Calculated properties

- InAl5As4P2 in P3m1, #156, 4 GPa: HSE06 (V − V_0)/V_0 -4.593 %
- In2Ga5PSb6 in R3m, #160, 0.5 GPa: r²SCAN (V − V_0)/V_0 -0.943 %
- Ga3B2SbN3As3 in P31m, #157, 4.5 GPa: r²SCAN (V − V_0)/V_0 -3.935 %
- Pb2ZnSnTe4 in P4/mmm, at 1 GPa: r²SCAN (V − V_0)/V_0 -2.259 %
- NaCuCdS2 in P3m1, at 3 GPa: HSE06 (V − V_0)/V_0 -5.655 %
- TlPbGeO3F in P-6m2, #187, 10 GPa: HSE06 (V − V_0)/V_0 -14.92 %
- In3Al2BP6 in P3m1, #156, 3 GPa: r²SCAN (V − V_0)/V_0 -3.409 %
- In4NPAs2 in P3m1, #156, 1 GPa: r²SCAN (V − V_0)/V_0 -1.396 %
- CrCo4Ga3 in P4/mmm, #123, 8 GPa: PBEsol (V − V_0)/V_0 -3.458 %
- ZrSn3S5Te3 in P3m1, #156, 1 GPa: r2SCAN+D3(BJ) (V − V_0)/V_0 -3.212 %
- ordered Hf0.8Zr0.2Se1.6Te0.4 in P3m1, #156, 4 GPa: r2SCAN+rVV10 (V − V_0)/V_0 -8.973 %
- GaCoF6 in R-3, at 5 GPa: r²SCAN (V − V_0)/V_0 -8.741 %
- CuGaSi2O6 in R3, #146, 20 GPa: HSE06 (V − V_0)/V_0 -7.330 %
- Fe4Pt6CoNi in P4/mmm, #123, 8 GPa: PBEsol (V − V_0)/V_0 -2.843 %
- Ni2PtCu4Al3 in P3m1, #156, 16 GPa: r²SCAN (V − V_0)/V_0 -9.112 %
- C15Bi2O15W3 in P-1, at 2 GPa: r2SCAN+rVV10 (remark: doubtful: two programs disagree under rVV10) (V − V_0)/V_0 -10.48 %
- PbZnTe2 in R-3m, #166, 1 GPa: r²SCAN (V − V_0)/V_0 -1.877 %
- CO2 in Pbcn, at 1.5 GPa: HSE06+D3 (remark: doubtful: two programs disagree under rVV10) (V − V_0)/V_0 -12.76 %
- Li2HfF6 in P-31m, #162, 6 GPa: r²SCAN (V − V_0)/V_0 -7.112 %
- ordered SrZn2Sn0.25Ge0.25Si1.5 in I-42m, #121, 2.5 GPa: r²SCAN (V − V_0)/V_0 -3.399 %
- ordered Ag2Te0.5S2.5 in I4/m, #87, 5 GPa: r²SCAN (V − V_0)/V_0 -5.672 %
- MnAgCu2 in R-3m, #166, 5 GPa: r²SCAN (V − V_0)/V_0 -3.677 %
- Ce2PdIn8 in P4/mmm, #123, 4 GPa: PBEsol (V − V_0)/V_0 -4.835 %
- Mg2Y3 in P4/mmm, #123, 6 GPa: r²SCAN (V − V_0)/V_0 -11.27 %